DFT results

TiVO4 [I-4m2], uniaxial strain ε = +1.2% along [001] by HSE06 => computed bandgap energy 0.00 eV